Calculated properties

orthorhombic RbAg<sub>2</sub>VS<sub>4</sub> (#40) | r²SCAN with spin–orbit coupling | E<sub>g</sub> (r2SCAN+SOC) 1.10 eV
triclinic C<sub>9</sub>H<sub>21</sub>Cl<sub>2</sub>N<sub>3</sub>OPt (#2) | r²SCAN with spin–orbit coupling | E<sub>g</sub> (r2SCAN+SOC) 2.93 eV